Computed values

Boltzmann equation in r²SCAN predicts that Sn$_3$Cu$_2$Tl$_2$Se$_8$ (C2/m) (temperature: 300) has an average κ$_L$ at 300 K (BTE, r2SCAN) of 0.72 W/m·K, a 300 K lattice thermal conductivity (LTC) in the lowest-κ direction from r2SCAN Boltzmann transport calculations of 0.26 W/m·K and a max-to-min anisotropy ratio of the phonon thermal conductivity at 300 K from r²SCAN BTE calculations of 3.74.